crystal, symmetry, case, theory, remark, result
rhombohedral Ta₃Nb₄Co₆, R3̄m, -, MACE-MPA-0 (machine-learned potential), -, lowest Γ-point phonon frequency excluding acoustic modes (imaginary reported as negative) 71.32 1/cm
monoclinic Bi₄SnS₄, C2/m, -, PET-OMat-S (machine-learned potential), -, ΔEf -0.15 eV atom⁻¹
SrAg4Sn, F-43m, -, r²SCAN, -, volume per atom 21.5 Å3/atom
trigonal NaLi₂AcP₂, P3̄m1, "ε_[0001] = +0.8%, uniaxial", HSE12, -, calculated min. direct gap 2.082 eV; median ħω of optical transitions 5.046 eV
monoclinic RbLiCuAs, P2₁/m, "+3% (001) biaxial strain, out-of-plane dimension fixed", r²SCAN, -, harmonic mean of the directional hole effective masses 0.498 m_e; energy difference ΔE with respect to the unstrained lattice 8.792 meV per atom; mean biaxial stress (tension positive) 1.814 GPa
tetragonal YCu₂Sn₂, P4/nmm, -, HSEsol, -, volume per atom 19.8 Å3/atom
tetragonal Nb₃MoRu₂, P4/mmm, +1% (001) biaxial strain, BEEF-vdW, -, volume per atom 16.5 Å3/atom
trigonal Cd₃ZnS₂Te₂, P3m1, -, PBE0, -, calculated band gap 1.69 eV
ScGe2SbTe5, P3m1, -2% biaxial strain in the (0001) plane, r²SCAN+rVV10, -, energy difference ΔE with respect to the unstrained lattice 7.067 meV per atom; mean biaxial stress (tension positive) -1.954 GPa
tetragonal Ti₄O₅, I4/m, -2% (100) biaxial strain, r²SCAN, -, volume per atom 9.9 Å3/atom
cubic HfS₂, Pa3̄, -, r²SCAN, doubtful: it includes the strain energy of another functional's geometry, ΔEf -1.56 eV atom⁻¹
BaNi4InO7, F-43m, spins up-up-down-down, r²SCAN, -, density of states within about 0.4 eV of the Fermi energy 0.577 states/eV per atom; largest atomic spin magnetic moment 1.569 Bohr magnetons; magnetic energy difference E − E(FM start) 104.4 meV per Ni atom